First-principles data

PET-OMat-S (machine-learned potential) run on tetragonal N₄Nb₂TaZr [P4mm] finished: bulk modulus K = 281 GPa